Calculated properties

Within DFT (PBEsol), the (10-10) facet of GaN (t_film = 11.0 Å) is found to have an E_vac − E_VBM of 5.75 eV. Measurements on GaN (P63mc) find an ionisation energy of 7.5 eV (p-type; sum of electron affinity and band gap).

The (0 1 0) facet of alpha-V2O5 (t_film = 11.5 Å) was studied in DFT (PBE), where its E_vac − E_VBM equals 6.58 eV.